We ran r2SCAN+rVV10 on SiO2(001) [P4_12_12]/λ-NdBO3(101) and found that its work of interfacial separation is 2.07 J m-2, its shortest nearest-neighbour distance across the interface is 1.69 angstrom and its interface dipole potential is 4.60 eV.
We ran r2SCAN+rVV10 on cubic KMgF3(100)/tetragonal LaCuOS(001) and found that its work of interfacial separation is 0.858 J m-2, its shortest nearest-neighbour distance across the interface is 2.09 angstrom and its interface dipole potential is -1.94 eV.